compound	space group	method	calculated least direct gap by G0W0 with spin-orbit coupling [eV]	calculated excess of the least direct gap over the band gap by G0W0 with spin-orbit coupling [eV]
Tl4BaI6	#123	G0W0 from r²SCAN (with r²SCAN's spin-orbit coupling added)	2.76	0.09
NaLi2Sb	Fm-3m	G0W0 from r²SCAN (with r²SCAN's spin-orbit coupling added)	2.80	1.18
K2RuPbH6	#225	G0W0 from r²SCAN (with r²SCAN's spin-orbit coupling added)	1.15	0.07
LiTlMg2Te3	#156	G0W0 from r²SCAN (with r²SCAN's spin-orbit coupling added)	3.07	0.60
HgZnCr2O8	#12	G0W0 from r²SCAN (with r²SCAN's spin-orbit coupling added)	3.40	0.12
CaHgCl4	I41/a	G0W0 from r²SCAN (with r²SCAN's spin-orbit coupling added)	4.95	0.00
VSbO4	Cc	G0W0 from r²SCAN (with r²SCAN's spin-orbit coupling added)	3.07	0.30
β-HgCrO4	-	G0W0 from r²SCAN (with r²SCAN's spin-orbit coupling added)	2.87	0.00
PbBiO2Cl	#63	G0W0 from r²SCAN (with r²SCAN's spin-orbit coupling added)	3.19	0.02
Cs2GeTeSe2	#12	G0W0 from r²SCAN (with r²SCAN's spin-orbit coupling added)	3.01	0.07
BaAl2Te4	#125	G0W0 from r²SCAN (with r²SCAN's spin-orbit coupling added)	2.64	0.00
KPbF3	#161	G0W0 from r²SCAN (with r²SCAN's spin-orbit coupling added)	6.92	0.24
Pb2(BO3)F	#8	G0W0 from r²SCAN (with r²SCAN's spin-orbit coupling added)	5.35	0.31
KIBr4	#140	G0W0 from r²SCAN (with r²SCAN's spin-orbit coupling added)	3.27	0.02
Bi(TeO3)F	P21/c	G0W0 from r²SCAN (with r²SCAN's spin-orbit coupling added)	4.63	0.00
Na2SnAs2	#36	G0W0 from r²SCAN (with r²SCAN's spin-orbit coupling added)	0.52	0.00
NaSbP2S6	#4	G0W0 from r²SCAN (with r²SCAN's spin-orbit coupling added)	3.53	0.12
SiS2-type BeBr2	-	G0W0 from r²SCAN (with r²SCAN's spin-orbit coupling added)	8.01	0.00